First-principles data

RbLiFe2Br8 (No. 12) by r2SCAN+U+rVV10 => density of states effective mass for electrons 15 m_e, effective density of states for electrons at T = 300 K 1.5e+21 cm⁻³, spacing of the two lowest conduction bands in the spin channel of the CBM 0.00 eV, hole effective mass 3.1 m_e, density-of-states mass m_d* for holes 4.5 m_e, N_v at 300 K 2.4e+20 cm⁻³
C26H34Cl2N6O4 (P-1) by r2SCAN+rVV10 => density of states effective mass for electrons 15 m_e, effective density of states for electrons at T = 300 K 1.5e+21 cm⁻³, energy separation to the next conduction band 0.00 eV, hole effective mass 9.8 m_e, density-of-states mass m_d* for holes 8.6 m_e, N_v at 300 K 6.3e+20 cm⁻³
TaVO4 (No. 65) by r2SCAN+U => density of states effective mass for electrons 1.4 m_e, effective density of states for electrons at T = 300 K 4.1e+19 cm⁻³, spacing of the two lowest conduction bands in the spin channel of the CBM 0.18 eV, hole effective mass 3.1 m_e, density-of-states mass m_d* for holes 3.0 m_e, N_v at 300 K 1.3e+20 cm⁻³
Fr3Cu3As2 (No. 166) by r2SCAN+rVV10 => density of states effective mass for electrons 1.3 m_e, effective density of states for electrons at T = 300 K 3.5e+19 cm⁻³, energy separation to the next conduction band 0.00 eV, hole effective mass 1.2 m_e, density-of-states mass m_d* for holes 2.8 m_e, N_v at 300 K 1.2e+20 cm⁻³
stibivanite-2O (VSb2O5) by r2SCAN+U => density of states effective mass for electrons 2.4 m_e, effective density of states for electrons at T = 300 K 9.4e+19 cm⁻³, spacing of the two lowest conduction bands in the spin channel of the CBM 0.00 eV, hole effective mass 12 m_e, density-of-states mass m_d* for holes 13 m_e, N_v at 300 K 1.2e+21 cm⁻³
Na2MnPa2Se6 (C2/m) by r2SCAN+rVV10 => density of states effective mass for electrons 5.2 m_e, effective density of states for electrons at T = 300 K 3e+20 cm⁻³, spacing of the two lowest conduction bands in the spin channel of the CBM 0.03 eV, density-of-states mass m_d* for holes 18 m_e, N_v at 300 K 1.9e+21 cm⁻³, valence-band separation E_v1 − E_v2 within the VBM spin channel 0.08 eV
Zn2SnTa2O8 (No. 15) by r2SCAN meta-GGA => density of states effective mass for electrons 7.4 m_e, effective density of states for electrons at T = 300 K 5.1e+20 cm⁻³, energy separation to the next conduction band 0.01 eV, hole effective mass 5.4 m_e, density-of-states mass m_d* for holes 7.2 m_e, N_v at 300 K 4.9e+20 cm⁻³
Ba4CoI2O12 (No. 166) by r2SCAN meta-GGA => density of states effective mass for electrons 0.53 m_e, effective density of states for electrons at T = 300 K 9.7e+18 cm⁻³, spacing of the two lowest conduction bands in the spin channel of the CBM 0.28 eV, hole effective mass 11 m_e, density-of-states mass m_d* for holes 9.6 m_e, N_v at 300 K 7.4e+20 cm⁻³